{"formula": "Cd2Mg5O7", "sg": "R3m", "xc": "MACE-MPA-0+D3(BJ) (machine-learned potential)", "volume [Å³ per atom]": 13.1}
{"formula": "MnCuGa", "sg": "P63/mmc", "case": "+2.4% biaxial strain in the (11-20) plane", "xc": "HSE06", "volume [Å³ per atom]": 15.2}
{"formula": "SiGe7", "sg": "P-4m2", "case": "at 8 GPa", "xc": "GFN1-xTB (tight binding)", "volume [Å³ per atom]": 22.0}
{"formula": "VAu4", "sg": "I4/mmm", "case": "-3% biaxial strain in the (001) plane", "xc": "LDA", "volume [Å³ per atom]": 15.6}
{"formula": "Li2TaNbO6", "sg": "Amm2", "case": "-0.5% biaxial strain in the (001) plane", "xc": "AM05", "volume [Å³ per atom]": 14.2}
{"formula": "Ca4Au", "sg": "Pm-3m", "xc": "MS2", "volume [Å³ per atom]": 39.0}
{"formula": "NaAgLiRhH6", "sg": "P3m1", "xc": "r2SCAN", "volume [Å³ per atom]": 11.7}
{"formula": "LaBi2O4Cl", "sg": "P4/mmm", "xc": "r2SCAN", "volume [Å³ per atom]": 17.9}